Simulation summary

1. HoPtGa in Pnma: r²SCAN electrical resistivity at 300 K 33.1 uOhm cm
2. monoclinic Ga2Se3: Boltzmann equation in the hybrid HSE06 κC/(κP + κC) at 300 K (phonon BTE, HSE06) 2.00 %, HSE06 Boltzmann-transport lattice thermal conductivity anisotropy (highest/lowest direction) at 300 K 1.45, min. principal κL (300 K, BTE, HSE06) 4.37 W m-1 K-1, mean relative phonon linewidth at 300 K (BTE, HSE06) 1.00 %, κl,avg (HSE06, T = 300 K) 5.2 W m-1 K-1 [experimental value: Ga2Se3 (sphalerite, F-43m): thermal conductivity = 0.51 W/(m K) (300 K, lattice part)]
3. AlF3H2Rb2 in Cmmm: r²SCAN atomic volume 18.0 A^3/atom
4. GaRh6Zn5 in C2/m: r²SCAN B0 199 GPa
5. Cu3STaTe3 in R3m: HSEsol calculated band gap Eg 1.69 eV
6. AlGeZr4 in I422: anisotropic Eliashberg theory in PBEsol superconducting critical temperature Tc (anisotropic Migdal–Eliashberg) 0.3 K
7. PtSi2 in Pnnm, (101) face: r²SCAN E_vac − EF 4.70 eV
8. Nb2Si in I4/mcm: r2SCAN, intrinsic part, bands filled at 300 K r²SCAN intrinsic SHC for a spin current polarized along its flow direction 53 ħ/e S/cm, r2SCAN SHC -801 ħ/e S/cm
9. CdCu2Se3SnTe in Cm: Boltzmann equation in r2SCAN+rVV10 (remark: without scattering by electrons) ratio of maximum to minimum directional lattice thermal conductivity at 300 K from the Boltzmann transport equation with the r2SCAN functional 1.18, lattice contribution to the thermal conductivity along the least conducting axis at 300 K, calculated by solving the BTE with the r²SCAN functional 3.64 W m-1 K-1, lattice thermal conductivity (κxx + κyy + κzz)/3 at 300 K (r2SCAN, BTE) 4.07 W m-1 K-1
10. Ta3O7F in Cmmm: r2SCANh calculated smallest direct gap 4.28 eV, calculated electronic band gap Eg with SOC included 3.61 eV, ρ_calc 8.50 g/cc, energy above the convex hull of competing phases -4 meV/atom
11. C2CuLiO10Sr4 in Amm2: r2SCAN+rVV10 atomic volume 12.6 A^3/atom
12. La3BiO7 in Cmcm: HSE Nv*K* for holes (HSE06) 1.4, HSE06 hole effective mass along the lightest direction 1.21 m_0, largest eigenvalue of the HSE06 hole effective mass tensor 7.64 m_0, min[E_VB1(k) − E_VB2(k)] for the top two valence bands near the VBM (HSE06) 0.00 eV, assured valence-band Fermi surface complexity factor Nv*K* from HSE06 1.4, assured m*_DOS,h (HSE06) 3.02 m_0
13. rutile-type F2Zn: r2SCAN0 ε_inf 2.24, frequency of the softest optical mode at the Brillouin-zone center 66 1/cm, wavenumber of the highest vibrational mode at the Brillouin zone center with TO–LO splitting 538 1/cm
14. hexagonal O2SY2 in P-3m1: r²SCAN ρ_calc 4.89 g/cc, energy above the convex hull of competing phases -105 meV/atom, cohesive energy Ec 6.89 eV per atom [experimental value: density = 4.9 g/cm³ (hexagonal)]
15. Cu3Sc in Pmmn: r²SCAN charge-current spin polarization Pj (majority spin positive) 0.00 %, lowest plasma frequency ωp along any direction 3.83 eV, highest Drude plasma frequency along any direction 5.40 eV, ρλ 12.2 10⁻¹⁶ Ω m², best-axis resistivity scaling figure of merit ρ0 × λ 9.6 10⁻¹⁶ Ω m², (ρλ)_max (worst axis) 19.2 10⁻¹⁶ Ω m²
16. CuIn5S8 thiospinel: r2SCAN+rVV10 maximum M2 (longitudinal acoustic mode) 11.00 10⁻¹⁵ s³/kg, largest Brillouin scattering figure of merit n⁷p²/ρv 225.4 10⁻⁹ m² s/kg, pressure coefficient of the mean refractive index -10.24 10⁻³ per GPa, maximum stress-optic coefficient 13.68 per TPa